Calculated properties

ZrIr [Cmcm], averaged over orientations, single crystal with fully diffuse surfaces by r²SCAN + a Boltzmann size-effect model (remark: not checked against measurements; its bulk resistivity comes from a calculation that missed its lab check) -> square-wire resistivity at 295 K (5 nm wide) 78.8 μΩ cm, square-wire resistivity at 295 K (10 nm wide) 50.0 μΩ cm, square-wire resistivity at 295 K (20 nm wide) 35.3 μΩ cm, square-wire resistivity at 295 K (50 nm wide) 26.5 μΩ cm
gas-phase reaction SiF(CH3)3 → SiF(CH2)(CH3)2 + H by r²SCAN-D4//PBE0-D3(BJ) (remark: not checked against measurements) -> reaction enthalpy at 298 K 407.2 kJ/mol
amorphous InGaZnO4 of low density (5.24 g/cm³), O atom (bonded to 1 In, 1 Ga and 1 Zn; 3.03 Å from the defect) at an O vacancy (charge 0; the missing O was bonded to 1 Ga and 2 Zn; nearest metals Zn at 1.4 Å, Zn at 1.6 Å, Ga at 1.6 Å, Zn at 3.5 Å and Ga at 3.6 Å) by r2SCAN meta-GGA (remark: such values missed their lab check; a learned potential made the glass) -> quadrupole coupling C_Q of ¹⁷O 5.13 MHz, field-gradient asymmetry η 0.09
hydrolytic Si–Si scission of Si(SiH3)(SnH3)(OH)-SiH3, a cluster model for SiGeSn, in water, 3 further explicit waters, in pure water, direct path with no adduct by r²SCAN-D4/SMD//B3LYP-D4 (remark: this method missed its lab check) -> Gibbs energy of the reactant complex relative to the separated reactants (25 °C) 9.4 kJ/mol, Gibbs energy of the first transition state relative to the separated reactants (Si-O forms, Si-Si breaks and H transfer, 25 °C) 113.5 kJ/mol, Gibbs energy of the intermediate relative to the separated reactants (with the bond broken and a new group on the center, 25 °C) 90.3 kJ/mol, Gibbs energy of the second transition state relative to the separated reactants (2 H transfers, 25 °C) 112.8 kJ/mol, Gibbs energy of the product complex relative to the separated reactants (25 °C) -65.2 kJ/mol